First-principles data

With SCAN, we obtain for ZrPtS4 (C2/m) (+1.6% uniaxial strain along [001], other dimensions held) a directional harmonic mean hole mass ⟨1/mh*⟩⁻¹ of 0.827 m_e.

With TASK, we obtain for ilmenite-type MgGeO3 (R-3) (at 2.5 GPa) a directional harmonic mean hole mass ⟨1/mh*⟩⁻¹ of 2.175 m_e.

With TPSS, we obtain for MgGeSi2O6 (No. 146) a directional harmonic mean hole mass ⟨1/mh*⟩⁻¹ of 1.248 m_e.

Calculations on Cs2PbSnBr6 (No. 225) with LDA yield a directional harmonic mean hole mass ⟨1/mh*⟩⁻¹ of 0.054 m_e.

With rev-vdW-DF2, we obtain for ordered Hf0.5Ti0.5O2 (No. 113) (ε_[100] = -1%, uniaxial) a directional harmonic mean hole mass ⟨1/mh*⟩⁻¹ of 2.204 m_e, a strain energy of 0.474 meV atom⁻¹ and a uniaxial stress (tension positive) of -1.351 GPa.

Calculations on ordered Hf0.5Zr0.5S2 (No. 115) with vdW-DF-C09 yield a directional harmonic mean hole mass ⟨1/mh*⟩⁻¹ of 0.353 m_e.

With PBEsol, we obtain for ordered Al0.75In0.25P (No. 215) ((001) in-plane biaxial strain of +0.5%) a directional harmonic mean hole mass ⟨1/mh*⟩⁻¹ of 0.351 m_e, a strain energy of 0.366 meV atom⁻¹ and a mean in-plane normal stress in the tension-positive convention of 0.559 GPa.

With PBEsol, we obtain for In2AlP2Sb (No. 44) (ε_[001] = -1%, uniaxial) a directional harmonic mean hole mass ⟨1/mh*⟩⁻¹ of 0.108 m_e, a strain energy of 0.457 meV atom⁻¹ and a uniaxial stress (tension positive) of -0.535 GPa.

With GFN1-xTB (tight binding), we obtain for ordered Mo0.75W0.25S2 (No. 44) ((010) in-plane biaxial strain of +1.5%) (remark: doubtful: it relaxed to a cell whose proportions differ from the given one's by over 8%) a directional harmonic mean hole mass ⟨1/mh*⟩⁻¹ of 0.882 m_e, a strain energy of 4.815 meV atom⁻¹ and a mean in-plane normal stress in the tension-positive convention of 2.864 GPa.

Calculations on Li2H2OSe (No. 6) with PBE+D3(BJ) (remark: doubtful) yield a directional harmonic mean hole mass ⟨1/mh*⟩⁻¹ of 0.601 m_e.

With PBEsol, we obtain for GeSi15 (Amm2) a directional harmonic mean hole mass ⟨1/mh*⟩⁻¹ of 0.211 m_e.

Calculations on defect chalcopyrite CdGa2Te4 with PBEsol yield a directional harmonic mean hole mass ⟨1/mh*⟩⁻¹ of 0.193 m_e.

Calculations on Hf2GeSiO8 (No. 65) with LDA yield a directional harmonic mean hole mass ⟨1/mh*⟩⁻¹ of 1.717 m_e.

Calculations on a 2D sheet of HfTe2I2 with r²SCAN yield a directional harmonic mean hole mass ⟨1/mh*⟩⁻¹ of 1.961 m_e.

Calculations on Pb2HfTiO6 (No. 99) ((100) biaxial strain, ε∥ = +1.5%, ε⊥ = 0) with AM05 yield a directional harmonic mean hole mass ⟨1/mh*⟩⁻¹ of 0.585 m_e.

With PBEsol, we obtain for ordered Ge1.5Si1.5N4 (No. 6) ((010) in-plane biaxial strain of -1%) a directional harmonic mean hole mass ⟨1/mh*⟩⁻¹ of 1.148 m_e and a mean in-plane normal stress in the tension-positive convention of -4.994 GPa.